{"compound": "Ge2N2O", "space_group": "Cmc2_1", "method": "DFT-r2SCAN", "Ge-projected ⟨ωph⟩ [cm-1]": 295, "O-projected ⟨ωph⟩ [cm-1]": 465, "N-projected ⟨ωph⟩ [cm-1]": 630}
{"compound": "Cs4F10Ni3", "space_group": "Cmce", "method": "r2SCAN+U", "Cs-projected ⟨ωph⟩ [cm-1]": 68, "Ni-projected ⟨ωph⟩ [cm-1]": 230, "F-projected ⟨ωph⟩ [cm-1]": 256}
{"compound": "GeO4Si", "space_group": "I-4", "method": "DFT-r2SCAN", "Ge-projected ⟨ωph⟩ [cm-1]": 307, "Si-projected ⟨ωph⟩ [cm-1]": 599, "O-projected ⟨ωph⟩ [cm-1]": 522}
{"compound": "FeLaSi2", "space_group": "Cmcm", "method": "DFT-r2SCAN", "La-projected ⟨ωph⟩ [cm-1]": 118, "Fe-projected ⟨ωph⟩ [cm-1]": 193, "Si-projected ⟨ωph⟩ [cm-1]": 268}